Calculated properties

Calculations on monoclinic Ge2SbSe3 (space group P2_1/m, monoclinic) (at 600 kelvin) with r²SCAN+rVV10 yield a 50% quantile of the κ_L-weighted phonon frequency distribution of 34 1/cm and a 90% quantile of the κ_L-weighted phonon frequency distribution of 89 1/cm.

With r²SCAN+U+rVV10, we obtain for orthorhombic molybdenum(V) oxide (Mo2O5) (space group Pmmn, orthorhombic) (at 600 kelvin) a 50% quantile of the κ_L-weighted phonon frequency distribution of 85 1/cm and a 90% quantile of the κ_L-weighted phonon frequency distribution of 608 1/cm.

Calculations on orthorhombic-I ZrO2 (space group Pbca) (at 600 K) with r2SCAN yield a 50% quantile of the κ_L-weighted phonon frequency distribution of 97 1/cm and a 90% quantile of the κ_L-weighted phonon frequency distribution of 387 1/cm.

Calculations on Ti7VN8 (space group Fm-3m) (at 300 K) with r2SCAN yield a 50% quantile of the κ_L-weighted phonon frequency distribution of 149 1/cm and a 90% quantile of the κ_L-weighted phonon frequency distribution of 196 1/cm.

Calculations on Rb3Ru2Cl9 (space group P63/mmc) (at 300 K) with r²SCAN+rVV10 yield a 50% quantile of the κ_L-weighted phonon frequency distribution of 28 1/cm and a 90% quantile of the κ_L-weighted phonon frequency distribution of 65 1/cm.

Calculations on monoclinic LaY3Se6 (space group P2_1/m, monoclinic) (at 600 kelvin) with r²SCAN+rVV10 yield a 50% quantile of the κ_L-weighted phonon frequency distribution of 45 1/cm and a 90% quantile of the κ_L-weighted phonon frequency distribution of 113 1/cm.

With r²SCAN+rVV10, we obtain for orthorhombic BaSrMgP2 (space group Cmc2_1, orthorhombic) (at 600 kelvin) a 50% quantile of the κ_L-weighted phonon frequency distribution of 45 1/cm and a 90% quantile of the κ_L-weighted phonon frequency distribution of 172 1/cm.

Calculations on triclinic Ca4TiN4 (space group P-1, triclinic) (at 600 kelvin) with r2SCAN yield a 50% quantile of the κ_L-weighted phonon frequency distribution of 74 1/cm and a 90% quantile of the κ_L-weighted phonon frequency distribution of 256 1/cm.

Calculations on monoclinic Na3Y2ScSe6 (space group C2/m, monoclinic) (at 300 kelvin) with r²SCAN+rVV10 yield a 50% quantile of the κ_L-weighted phonon frequency distribution of 66 1/cm and a 90% quantile of the κ_L-weighted phonon frequency distribution of 135 1/cm.

With r²SCAN+rVV10, we obtain for SrMgBiF (space group P4/nmm) (at 300 K) a 50% quantile of the κ_L-weighted phonon frequency distribution of 46 1/cm and a 90% quantile of the κ_L-weighted phonon frequency distribution of 201 1/cm.

Calculations on CrV3Se6 (space group P-1) (at 300 K) with r2SCAN yield a 50% quantile of the κ_L-weighted phonon frequency distribution of 49 1/cm and a 90% quantile of the κ_L-weighted phonon frequency distribution of 134 1/cm.

With r2SCAN, we obtain for 27R-silicon carbide (at 600 kelvin) a 50% quantile of the κ_L-weighted phonon frequency distribution of 207 1/cm and a 90% quantile of the κ_L-weighted phonon frequency distribution of 400 1/cm.

With r²SCAN+rVV10, we obtain for tetragonal Zn4MnTe4Se (space group I-4, tetragonal) (at 300 kelvin) a 50% quantile of the κ_L-weighted phonon frequency distribution of 29 1/cm and a 90% quantile of the κ_L-weighted phonon frequency distribution of 74 1/cm.

With r2SCAN, we obtain for tetragonal Ca2Sc2Si2O (space group I4/mmm, tetragonal) (at 600 kelvin) a 50% quantile of the κ_L-weighted phonon frequency distribution of 77 1/cm and a 90% quantile of the κ_L-weighted phonon frequency distribution of 219 1/cm.

With r2SCAN, we obtain for Ti2AlC MAX phase (space group P63/mmc) (at 300 K) a 50% quantile of the κ_L-weighted phonon frequency distribution of 165 1/cm and a 90% quantile of the κ_L-weighted phonon frequency distribution of 254 1/cm.

Calculations on monoclinic BaCuSi2P3 (space group P2_1/m, monoclinic) (at 300 kelvin) with r2SCAN yield a 50% quantile of the κ_L-weighted phonon frequency distribution of 45 1/cm and a 90% quantile of the κ_L-weighted phonon frequency distribution of 188 1/cm.

With r²SCAN+U, we obtain for tetragonal FeRuO4 (space group I4_1md, tetragonal) (at 300 kelvin) a 50% quantile of the κ_L-weighted phonon frequency distribution of 86 1/cm and a 90% quantile of the κ_L-weighted phonon frequency distribution of 203 1/cm.

With r²SCAN+rVV10, we obtain for triclinic ZnIn2Se3S (space group P1, triclinic) (at 600 kelvin) a 50% quantile of the κ_L-weighted phonon frequency distribution of 34 1/cm and a 90% quantile of the κ_L-weighted phonon frequency distribution of 64 1/cm.

With r2SCAN, we obtain for hexagonal Ca2NI (space group P6_3/mmc, hexagonal) (at 300 kelvin) a 50% quantile of the κ_L-weighted phonon frequency distribution of 63 1/cm and a 90% quantile of the κ_L-weighted phonon frequency distribution of 193 1/cm.

Calculations on Gd3ONSe2 (space group C2/m) (at 300 K) with r2SCAN yield a 50% quantile of the κ_L-weighted phonon frequency distribution of 49 1/cm and a 90% quantile of the κ_L-weighted phonon frequency distribution of 130 1/cm.

Calculations on hexagonal-diamond germanium (at 300 kelvin) with r2SCAN yield a 50% quantile of the κ_L-weighted phonon frequency distribution of 59 1/cm and a 90% quantile of the κ_L-weighted phonon frequency distribution of 140 1/cm.

Calculations on orthorhombic Cu3AsSe2S2 (space group Fmm2, orthorhombic) (at 300 kelvin) with r2SCAN yield a 50% quantile of the κ_L-weighted phonon frequency distribution of 35 1/cm and a 90% quantile of the κ_L-weighted phonon frequency distribution of 80 1/cm.

Calculations on monoclinic Mn2Si(P2O7)2 (space group C2/c, monoclinic) (at 300 kelvin) with r²SCAN+U yield a 50% quantile of the κ_L-weighted phonon frequency distribution of 62 1/cm and a 90% quantile of the κ_L-weighted phonon frequency distribution of 313 1/cm.

With r2SCAN, we obtain for rhombohedral La3ScO6 (space group R-3, rhombohedral) (at 300 kelvin) a 50% quantile of the κ_L-weighted phonon frequency distribution of 48 1/cm and a 90% quantile of the κ_L-weighted phonon frequency distribution of 121 1/cm.

Calculations on monoclinic Zn2P2S7 (space group C2, monoclinic) (at 300 kelvin) with r2SCAN yield a 50% quantile of the κ_L-weighted phonon frequency distribution of 39 1/cm and a 90% quantile of the κ_L-weighted phonon frequency distribution of 66 1/cm.

Calculations on Ra2MgMoO6 (space group Fm-3m) (at 600 K) with r2SCAN yield a 50% quantile of the κ_L-weighted phonon frequency distribution of 60 1/cm and a 90% quantile of the κ_L-weighted phonon frequency distribution of 287 1/cm.

Calculations on Ba3Sb2 (space group P-3m1) (at 300 K) with r²SCAN+rVV10 yield a 50% quantile of the κ_L-weighted phonon frequency distribution of 30 1/cm and a 90% quantile of the κ_L-weighted phonon frequency distribution of 80 1/cm.

With r2SCAN, we obtain for jeppeite (potassium hexatitanate) (at 300 kelvin) a 50% quantile of the κ_L-weighted phonon frequency distribution of 70 1/cm and a 90% quantile of the κ_L-weighted phonon frequency distribution of 307 1/cm.

Calculations on monoclinic Sr2Ag(BO3)2 (space group C2/m, monoclinic) (at 600 kelvin) with r2SCAN yield a 50% quantile of the κ_L-weighted phonon frequency distribution of 65 1/cm and a 90% quantile of the κ_L-weighted phonon frequency distribution of 320 1/cm.

With r²SCAN+rVV10, we obtain for trigonal Mg2Al2Se5 (space group P-3m1, trigonal) (at 300 kelvin) a 50% quantile of the κ_L-weighted phonon frequency distribution of 63 1/cm and a 90% quantile of the κ_L-weighted phonon frequency distribution of 118 1/cm.

With r2SCAN, we obtain for BaPbGeO4 (space group P212121) (at 600 K) a 50% quantile of the κ_L-weighted phonon frequency distribution of 27 1/cm and a 90% quantile of the κ_L-weighted phonon frequency distribution of 137 1/cm.

With r²SCAN+rVV10, we obtain for tetragonal americium oxybromide (AmOBr) (space group P4/nmm, tetragonal) (at 300 kelvin) a 50% quantile of the κ_L-weighted phonon frequency distribution of 56 1/cm and a 90% quantile of the κ_L-weighted phonon frequency distribution of 332 1/cm.